Simulation summary

HSE06 (partly with r2SCAN force constants) + T-matrix and Boltzmann transport run on cubic carbon (C) in Fd-3m, Be_C, 1 × 10^20 defects per cm^3, each with charge +1 and 3 unpaired electrons, no phonon scattering by free carriers (remark: the same calculation in r2SCAN missed its lab check on dopants that give free carriers; leaves out scattering by the defect's spin or reorientation; from a small supercell, whose images affect the defect strongly) finished: ⟨τph-def⁻¹⟩ at 4 THz = 0.24 ns⁻¹, ⟨τph-def⁻¹⟩ at 6 THz = 1.3 ns⁻¹, ⟨τph-def⁻¹⟩ at 8 THz = 4.3 ns⁻¹, ⟨τph-def⁻¹⟩ at 12 THz = 34 ns⁻¹, ⟨τph-def⁻¹⟩ at 16 THz = 170 ns⁻¹, ⟨τph-def⁻¹⟩ at 24 THz = 99 ns⁻¹
PBEsol (partly with r2SCAN force constants) + T-matrix and Boltzmann transport run on 3C-silicon carbide, Fe_Si, 1 × 10^20 defects per cm^3, each with charge +2 and 2 unpaired electrons, no phonon scattering by free carriers (remark: the same calculation in r2SCAN missed its lab check on dopants that give free carriers; the defect's scattering is probably a little low; leaves out scattering by the defect's spin or reorientation; from a small supercell, whose images affect the defect strongly) finished: ⟨τph-def⁻¹⟩ at 2 THz = 0.23 ns⁻¹, ⟨τph-def⁻¹⟩ at 3 THz = 1.3 ns⁻¹, ⟨τph-def⁻¹⟩ at 4 THz = 5.0 ns⁻¹, ⟨τph-def⁻¹⟩ at 6 THz = 100 ns⁻¹, ⟨τph-def⁻¹⟩ at 8 THz = 120 ns⁻¹, ⟨τph-def⁻¹⟩ at 12 THz = 100 ns⁻¹